Computed values

Q: What does MS2 give for Sc4SbAs3O12 in R3m?
A: The effective mass of electrons is 0.92 m_0.

Q: What does r2SCAN meta-GGA give for Al4Te3S in Pm-3m?
A: The formation energy from the elements is -0.22 eV/atom.

Task: estimate the r2SCAN meta-GGA result for the (001) facet of Ta6Mo5Co in Immm (t_film = 6.7 Å).
Answer: workfunction 4.87 eV

Task: estimate the WC result for the (11-20) facet of Y2InP in R-3m (t_film = 3.9 Å) (remark: doubtful).
Answer: DOS within ~0.2 eV of E_F 0.831 states/eV per atom